Simulation summary

Compound, Space group, Method, Shear modulus [GPa], Young's modulus [GPa], experiment
MnNi₄Be₂Ga, #123, r²SCAN, 100, 252, -
Fe₉(OH)₂₇·5H₂O, #1, r²SCAN+U+rVV10, 14, 37, -
ordered Mg₀.₅Hg₀.₅Se, #31, r²SCAN+rVV10, 15, 40, -
Zr₂Fe₂In, #65, r²SCAN, 48, 125, -
CrGa, #166, r²SCAN, 58, 141, -
LiMn₂O₄, #74, r²SCAN+U, 67, 171, "LiMn2O4 (Fd-3m): Young's modulus 86.67 GPa (polycrystal, commercial cathode particles)"
Li₂MnRh₂O₅, #156, r²SCAN+U, 43, 116, -
Pd₃Hg₅Te, #62, r²SCAN+rVV10, 26, 71, -
Sr4FeCu2ZnGe4, P3m1, r²SCAN, 33, 82, -
rhombohedral Ni3Se2, R32, r²SCAN, 54, 140, -
Zr₂Re₃Zn, #166, r²SCAN, 92, 242, -
Y₆Co₃Ni, #31, r²SCAN, 19, 51, -
Co₁₃Pt₃, #160, r²SCAN, 94, 247, -
In₂GePo, #122, r²SCAN+rVV10, 18, 48, -
Y₂Rh₃AuHg₂, #6, r²SCAN+rVV10, 44, 119, -
Cd4TlBiAs4, P2/m, r²SCAN, 25, 63, -
Ag2ZnI4, I-4, r²SCAN, 7, 18, -
NaInTe₂, #122, r²SCAN+rVV10, 5, 14, -
Cu₈Cr₄Ge₃O₁₆, #10, r²SCAN+U, 56, 150, -
CaMgMnP2, P3m1, r²SCAN, 45, 110, -
chalcopyrite ZnGeAs₂, #122, r²SCAN, 44, 109, -
MnPd₂, #164, r²SCAN, 55, 147, -
Li₂CoO₃, #70, r²SCAN+U, 95, 229, -
KCoO2, Pna21, r²SCAN+U, 23, 62, -